- baddeleyite (zirconium(IV) oxide), Auᵢ defect: r²SCAN with HSE06 band edges (remark: a lower state may be missing; the carriers may be the host's own; an unsure finite-size correction) zero phonon line (electron capture at charge +3) 2.96 eV, relaxation energy (electron capture at charge +3) 1.22 eV, mean phonon energy (electron capture at charge +3) 73 meV, lower bound on the Huang Rhys factor (electron capture at charge +3) 16.7, classical barrier to nonradiative capture (electron capture at charge +3) 0.62 eV, emission width at 300 K (electron capture at charge +3) 0.75 eV
- ZnO (zinc monoxide), Pt(Zn) defect: r²SCAN with HSE06 band edges zero phonon line (electron capture at charge +2) 1.67 eV, relaxation energy (electron capture at charge +2) 0.83 eV, mean phonon energy (electron capture at charge +2) 52 meV, lower bound on the Huang Rhys factor (electron capture at charge +2) 16.1, classical barrier to nonradiative capture (electron capture at charge +2) 0.21 eV, emission width at 300 K (electron capture at charge +2) 0.56 eV